We ran HSE06 on LiNaO2 (Cm) (remark: doubtful: the cell and its end members may not have kept one structure) and found that its energy of mixing from LiO and NaO in the C2/m structure is 6.917 meV/atom.